Calculations on the band of the umbrella of CH3 bonded to In (2 modes per cell) at the reacting site after the step O-H* + InMe3 → O-InMe2* + CH4 on α-cristobalite SiO2(101) with 4.9 single silanols per nm² (1.6 nm² cell) with PBEsol (remark: such values missed their lab check in r2SCAN+rVV10; the product may have lower forms) yield a harmonic wavenumber (intensity-weighted mean) of 1141 cm-1.